Crystal  Case  Method  Remark  Result
H/Ge(111) at a coverage of one H on every top-layer Ge atom  etch step (*Ge)SiHCl2 + HF(g) → *GeH + SiHCl2F(g) (HF breaking the last Si-Ge back bond), 1.25 nm² cell  transition-state theory on rev-vdW-DF2//r2SCAN+rVV10  r2SCAN+rVV10 missed its lab check on barriers  base-10 logarithm of the reaction rate in s⁻¹ per unoccupied site, starting from the gaseous reactant at 1 Torr and 25 °C -16.8; base-10 logarithm of the reaction rate in s⁻¹ per unoccupied site, starting from the gaseous reactant at 1 Torr and 250 °C -8.4; base-10 logarithm of the reaction rate in s⁻¹ per unoccupied site, starting from the gaseous reactant at 1 Torr and 600 °C -3.9; log10 of the rate constant in s⁻¹ for passage from the adsorbed state through the TS at 25 °C -10.7; log10 of the rate constant in s⁻¹ for passage from the adsorbed state through the TS at 250 °C -1.2
a-SiO<sub>2</sub> surface with OH coverage of 4.1 nm⁻²  etch step (*O)2SiF2 + ClF3(g) → (*O)SiF3 + *OClF2 (ClF3 breaking the Si-O back bond; once the site has reacted with 1 HF), at the Si that starts bonded to F at 1.57, F at 1.58, O at 1.60 and O at 1.61 Å, whose 1.61 Å bond breaks, 1.45 nm² cell  transition-state theory on RPBE//r2SCAN+rVV10  r2SCAN+rVV10 missed its lab check on barriers; a higher saddle may lie on the way; a lower path may exist; one patch of a glass that a learned potential made; one site of one small amorphous model; the surface is metastable, as it has a lower form  base-10 logarithm of the reaction rate in s⁻¹ per unoccupied site, starting from the gaseous reactant at 1 Torr and 25 °C -19.3; base-10 logarithm of the reaction rate in s⁻¹ per unoccupied site, starting from the gaseous reactant at 1 Torr and 250 °C -10.9; base-10 logarithm of the reaction rate in s⁻¹ per unoccupied site, starting from the gaseous reactant at 1 Torr and 600 °C -6.3